First-principles data

Task: estimate the PBEsol+SOC result for the neptunium silicide NpSi₃ (P4/mmm).
Answer: net spin moment 0.00 μB per atom

Task: estimate the HSE12 result for intermetallic Fe₂Pd (P3̄m1).
Answer: net spin moment 2.30 μB per atom

Task: estimate the r2SCAN meta-GGA result for Ca3HfMn2O9 (P-3m1) (on the lattice of Sr3HfMn2O9).
Answer: net spin moment 0.00 μB per atom

Task: estimate the vdW-DF2 result for the nickel cobalt germanide NiCo₆Ge (P6̄m2).
Answer: net spin moment 1.17 μB per atom